compound; symmetry; theory; result; experiment
niobium technetium silicide (NbTcSi); P-62m; r²SCAN; "mass density 8.22 g cm⁻³; energy above the lowest-energy combination of other phases -102 meV/atom; cohesion energy 6.47 eV atom⁻¹; DOS at the Fermi level 0.79 per eV per atom"; -
cobalt ruthenium boride (CoRu2B); Pnma; r²SCAN; "mass density 10.25 g cm⁻³; energy above the lowest-energy combination of other phases 124 meV/atom; cohesion energy 5.93 eV atom⁻¹; DOS at the Fermi level 0.68 per eV per atom"; -
Be5Si2N6; C2/c; r²SCAN; "mass density 3.05 g cm⁻³; energy above the lowest-energy combination of other phases 37 meV/atom; cohesion energy 5.68 eV atom⁻¹"; -
yttrium copper phosphide (Y3CuP3); P63/mmc; r²SCAN; "mass density 4.92 g cm⁻³; cohesion energy 5.35 eV atom⁻¹; DOS at the Fermi level 0.291 per eV per atom"; -
scandium gallium aluminum oxide (ScGaAl2O6); Pna21; r²SCAN; "mass density 4.37 g cm⁻³; energy above the lowest-energy combination of other phases 35 meV/atom; cohesion energy 6.22 eV atom⁻¹"; -
silver iron platinum oxide (AgFePtO4); P2/m; r2SCAN+U; "mass density 7.02 g cm⁻³; energy above the lowest-energy combination of other phases 51 meV/atom"; -
ordered Hf0.5Ti0.5O2; P2/c; r²SCAN; "mass density 7.26 g cm⁻³; energy above the lowest-energy combination of other phases 19 meV/atom; cohesion energy 7.28 eV atom⁻¹"; Hf0.5Ti0.5O2 (Pbcn): density 7.21 g/cm³
sodium magnesium manganese fluoride (Na2MgMnF6); R3; r2SCAN+U; "mass density 3.25 g cm⁻³; energy above the lowest-energy combination of other phases 13 meV/atom"; -
La3BiO7; Cmcm; r²SCAN; "mass density 7.09 g cm⁻³; cohesion energy 6.01 eV atom⁻¹"; -
TiS2; Cmce; rev-vdW-DF2; "mass density 3.18 g cm⁻³; energy above the lowest-energy combination of other phases 12 meV/atom"; TiS2 (hexagonal, P-3m1): density 3.22 g/cm³
yttrium indium nitride (YIn5N6); P31m; r²SCAN; "mass density 6.46 g cm⁻³; energy above the lowest-energy combination of other phases 46 meV/atom; cohesion energy 4.10 eV atom⁻¹"; -
Ca4(O2)F6; C2/m; r2SCAN+rVV10; "mass density 3.24 g cm⁻³; energy above the lowest-energy combination of other phases 6 meV/atom; cohesion energy 5.42 eV atom⁻¹"; -